First-principles data

amorphous InGaZnO4 (cooled at 3 K/ps), O atom (neighbours In at 2.16 Å (which has 6 O), In at 2.18 Å (6 O), In at 2.19 Å (6 O); 3.76 Å from the defect) at an O vacancy (charge 0; the missing O was bonded to 2 Ga and 1 Zn; nearest metals Zn at 1.4 Å, Ga at 1.6 Å, Ga at 2.6 Å, Ga at 3.2 Å and Zn at 3.5 Å), 1 eV broadening, energy scale calibrated to ZnO's measured peak | r²SCAN with a full core hole (remark: not checked against measurements; a learned potential made the glass) | cross section at the 1st of 2 maxima in the O K-edge NEXAFS spectrum 1.12 Mb | O K-edge XANES peak height (absolute cross section, 2nd of 2 peaks) 0.80 Mb